DFT results

Within r²SCAN, Mn2TlSbTe [I4mm] is found to have an energy advantage of parallel spin alignment over the best alternative arrangement of -336 meV per magnetic atom. Within r²SCAN+rVV10, CsLaTc2O6 [Fm-3m] is found to have an energy advantage of parallel spin alignment over the best alternative arrangement of -407 meV per magnetic atom. Within r²SCAN+U, Rb2CuNiF6 [C2] is found to have an energy advantage of parallel spin alignment over the best alternative arrangement of -51 meV per magnetic atom. LiVCl3 [R3c] was studied in r²SCAN+U, where its energy advantage of parallel spin alignment over the best alternative arrangement equals 2 meV per magnetic atom. Within r²SCAN+U, Fe2V4O13 [P2/m] is found to have an energy advantage of parallel spin alignment over the best alternative arrangement of -176 meV per magnetic atom. RbBiV2O6 [P4/mmm] was studied in r²SCAN+U, where its energy advantage of parallel spin alignment over the best alternative arrangement equals -23 meV per magnetic atom. ScCo5 [F-43m] was studied in r²SCAN, where its energy advantage of parallel spin alignment over the best alternative arrangement equals 141 meV per magnetic atom. Cs3Co2O5 [Pm] was studied in r²SCAN+U (remark: the magnetic order is undecided), where its energy advantage of parallel spin alignment over the best alternative arrangement equals -261 meV per magnetic atom. Ba2VO4 [I4/mmm] was studied in r²SCAN+U, where its energy advantage of parallel spin alignment over the best alternative arrangement equals -52 meV per magnetic atom. Ba3SrCuO5 [Pmmn] was studied in r²SCAN, where its energy advantage of parallel spin alignment over the best alternative arrangement equals -56 meV per magnetic atom. Within r²SCAN, Ag3F8 [P-1] is found to have an energy advantage of parallel spin alignment over the best alternative arrangement of 2 meV per magnetic atom. Li10Ge5IrO18 [P1] was studied in r²SCAN, where its energy advantage of parallel spin alignment over the best alternative arrangement equals -55.4 meV per magnetic atom. BaFe2O4 [Ima2] was studied in r²SCAN+U, where its energy advantage of parallel spin alignment over the best alternative arrangement equals -320 meV per magnetic atom. Within r²SCAN+U, Mn2O3(OH) [C2/m] is found to have an energy advantage of parallel spin alignment over the best alternative arrangement of -17.9 meV per magnetic atom. Li2FeO3 [Cc] was studied in r²SCAN+U, where its energy advantage of parallel spin alignment over the best alternative arrangement equals -14 meV per magnetic atom. Rh2VGe [I4/mmm] was studied in GGA-PBE, where its energy advantage of parallel spin alignment over the best alternative arrangement equals 11 meV per magnetic atom.